Crystal, Symmetry, Theory, G_VRH [GPa], Isotropic Young's modulus in the Voigt–Reuss–Hill (VRH) scheme [GPa], C11 [GPa], C12 [GPa]
Cu2InGaS4, I-42m, SG4, 29.53, 79.14, 107.2, 73.37